Calculations on a Zn antisite on the Ga site neighboring an O monovacancy in monoclinic InGaZnO4 (P2/m, no. 10) (cation-ordered cell, O site with 2 Ga + 2 Zn neighbours and average bond length 1.99 Å, M = 1 μB at charge 0, M = 0 μB at charge -1) with r2SCAN + one-dimensional multiphonon theory with HSE06 coupling (remark: one charge is never the lowest (negative U); one charge would lose its carrier to a band; such values missed their lab check badly, and real capture can be far faster) yield an electron capture cross section by direct multiphonon emission at 300 K for the defect in charge state 0 of 2.6e-18 cm².